CsCaBi intermetallic (No. 194) by r2SCAN+rVV10 → density 4.55 g/cm³, cohesive energy 2.54 eV/atom